First-principles data

Task: estimate the PET-OMat-S+D3(BJ) (machine-learned potential) result for La substituting for Hf in HfCl2Br2 (P2/c) (1 in 6).
Answer: ΔE_sub -0.27 eV